Calculated properties

Formula & System & Theory & Remark & Anisotropic component (A∥ − A$_{iso}$)/2 of the ⁹¹Zr hyperfine tensor [MHz] \\
\hline
monoclinic ZrO$_{2}$ & vacancy–F complex (VO–FO), charge 0, spin 1/2, on the O site with 4 Zr at a mean 2.21 Å and the O site with 3 Zr at a mean 2.09 Å, about C1 symmetry, nucleus: Zr with 6 O at 2.09 to 2.26 Å, 3.34 Å from the atom with the most spin & HSE06 & hardly checked against measurements for such a metal; the orbital term is left out, and may be large; the isotropic part lacks core polarization & -6.34 \\